With transition-state theory on optB88-vdW//r2SCAN+rVV10 (no better than guessing on published processes), we obtain for the initial uptake of bis(ethylcyclopentadienyl)ruthenium after the inhibitor 3-hexyne (100 Pa; a full layer wherever it stays) on bare Mo(110) against SiOCH (modelled by methylated amorphous SiO2 with 2.8 Si-CH3 and 1.4 OH per nm²) (partial pressure of the precursor: 10 Pa) (remark: r2SCAN+rVV10 missed its lab check on sticking probabilities; first steps on ideal surfaces, not a film's selectivity; one patch of a glass that a learned potential made; the limits are for a further step that takes 1 s or no time; the slab may have a lower form; this approach missed its lab check on selectivity; uptake on Mo(110) is rough; uptake on SiOCH may be too high) a lower limit of the common logarithm of the Mo(110)-to-SiOCH uptake-rate ratio at 150 °C of -2.9 and an upper bound of log_10(r_Mo(110)/r_SiOCH), r = uptake rate, at 150 °C of 0.8.